GGA-PBE run on GaAl₂AsSb₂ (P1, #1), neutral aluminum interstitial (Alᵢ), periodic cell with 24 atoms finished: maximum atomic displacement in the host lattice = 2.497 Å
GGA-PBEsol run on hcp Ru(101̄0) surface, 18.6 Å thick film finished: density of states within about 0.2 eV of the Fermi energy = 1.040 states/eV per atom
GGA-PBEsol run on CoFe(010) surface (P2₁/m, #11), 5.9 Å thick film finished: density of states within about 0.2 eV of the Fermi energy = 0.947 states/eV per atom, spin polarization near the Fermi level = -64.14 %, highest spin magnetic moment among all atomic sites = 2.731 Bohr magnetons
GGA-PBE run on phenacite-type Ge₃N₄(0001) surface, 4.6 Å thick film (remark: doubtful: it includes the strain energy of another functional's geometry) finished: surface energy σ = 1.98 J/m²
WC run on α-Fe(001) surface, 8.4 Å thick film (remark: doubtful: it includes the strain energy of another functional's geometry) finished: surface energy σ = 3.07 J/m² [experimental value: Fe (Im-3m): mean surface energy 2.1 J/m² (generally measured just below the melting point)]
DFT-LDA run on AgInSn(112̄0) surface (P3m1, #156), 3.5 Å thick film finished: WF = 4.58 eV
GGA-PBE run on MnTe₂(001) surface (Pa3̄, #205), 12.8 Å thick film finished: total magnetic moment per atom = 1.10 μ_B/atom
DFT-LDA run on ordered Sn₀.₅Ge₀.₅(0001) surface (P6̄m2, #187), H-passivated thin film, t = 14.4 Å finished: WF = 4.18 eV
GGA-PBE run on Hf₃N₄ (I4̄3d, #220) finished: calculated band-gap energy = 1.89 eV [experimental value: Hf3N4 (cubic (c-Hf3N4), I-43d): band gap 1.8 eV]
HSE03 run on GeC₅(112̄0) surface (P3m1, #156), 8.3 Å thick film finished: calculated band-gap energy = 0.98 eV
GGA-PBE run on Cd₂PI(112̄0) surface (P3m1, #156), 4.3 Å thick film finished: valence band maximum below the vacuum level = 5.55 eV
HSEsol run on ordered PbZr₀.₅Ti₀.₅O₃ (Pm, #6), neutral missing oxygen atom (v_{O}) (next to 2 Ti), periodic cell with 30 atoms finished: calculated maximum gap around the Fermi energy = 1.737 eV, calculated highest occupied to lowest unoccupied eigenvalue gap = 1.550 eV
r²SCAN run on LaAgHf2O6 (Pmn21), neutral O interstitial, 40-atom cell, from the pure elements (remark: doubtful: it includes the strain energy of another functional's geometry) finished: formation energy = 0.85 eV
SevenNet-0 (machine-learned potential) run on Rb3NaLi4O4 (Pm) finished: maximum phonon frequency at Γ (simulation cell) = 746.5 cm^-1
GGA-PBEsol run on TaTi₃Si₄ (Pmmm, #47), neutral missing titanium atom (v_{Ti}) (site 3 of 3), 32-atom simulation cell, with respect to the elemental phases finished: formation energy = 2.09 eV
EAM (force field) run on Fe₃Co₂ (Fmmm, #69) (remark: without LO-TO splitting) finished: highest-frequency Γ mode without LO–TO splitting = 307 cm^-1